Computed values

tetragonal Li2NiZrO4 (I-4m2, tetragonal) was studied in r²SCAN+U, where its electron mass (in the ab plane) equals 0.46 m_e.
Within r²SCAN, monoclinic La5Ru2 (C2/c, monoclinic) is found to have a formation energy of -0.3 eV per atom.
Within r²SCAN+rVV10, C15H23AlSi (P-1) is found to have an energy above hull of 120 meV/atom, a cohesive energy of 4.54 eV/atom and a density of 1.17 g/cm³.
Within r²SCAN+rVV10, Cs2HgO2 (I4/mmm) is found to have a quadrupole coupling size (O) of 8.76 MHz and a highest NQR line (O) of 2.63 MHz.